Computed values

* (110)-oriented Ge₃Si surface in I4̄2d, H-passivated thin film, t = 4.0 Å: PBEsol VBM depth below vacuum 4.91 eV
* (110)-oriented Li₂NaSb surface in Fm3̄m, 7.2 Å slab: r²SCAN VBM depth below vacuum 3.98 eV
* Mo₂S₂SeTe in Pm, two-dimensional (2D) nanosheet, 2 monolayers: r²SCAN (remark: doubtful) VBM depth below vacuum 4.59 eV
* (112̄0)-oriented Al₃GaPSb₃ surface in R3m, 8.5 Å slab: PBEsol VBM depth below vacuum 4.98 eV
* (100)-oriented Cd₂MgS₂Se surface in Imm2, 4.1 Å slab: LDA VBM depth below vacuum 6.26 eV
* AsGa₂In₂P₃, film with its surfaces parallel to the (112̄0) planes, ~10 Å thick, indexed on the ordered crystal's axes, outermost As replaced by Sb: PBEsol VBM depth below vacuum 5.05 eV
* Hf2PtS3Se3, neutral S vacancy (site 2 of 3) in a sheet, 27-atom cell: HISS+SOC (remark: doubtful) VBM depth below vacuum 6.34 eV
* (112̄0)-oriented LiNaS₄Ta₂ surface in P3̄m1, 8.3 Å slab: r²SCAN+D3(BJ)-ATM VBM depth below vacuum 3.76 eV
* LaH2Cl, neutral Cl vacancy in a sheet, 72-atom cell: WC (remark: doubtful) VBM depth below vacuum 4.18 eV
* diindium pentatelluride (In₂Te₅) in C2/m, two-dimensional (2D) nanosheet, 3 monolayers: r²SCAN+D3(BJ) VBM depth below vacuum 5.11 eV
* Mn₂NiO₈, point defect Tc_Mn in a sheet, 1 of 6 replaced: r²SCAN VBM depth below vacuum 8.25 eV
* In₂STe, neutral point defect Vac_Te in a sheet, periodic cell with 36 atoms: TASK (remark: doubtful) VBM depth below vacuum 5.99 eV
* Sb2SSeI2 in Pm, sheet, 2 layers: HSE06+D3(BJ) (remark: doubtful) VBM depth below vacuum 6.02 eV
* (100)-oriented GeSi₅ surface in Pmn2₁, H-passivated thin film, t = 7.7 Å: HSE06 VBM depth below vacuum 5.06 eV
* Pt₂S₃Se in P2/m, two-dimensional (2D) nanosheet, 2 monolayers: HSE06+D3 VBM depth below vacuum 6.00 eV
* ScTaO4 in Pmn21, (010) surface, 12.6 Å film: mTASK VBM depth below vacuum 7.19 eV